Simulation summary

Q: What does r²SCAN+U give for Ba3CrO5 in I4/mcm, #140?
A: The volume is 17 Å³/atom.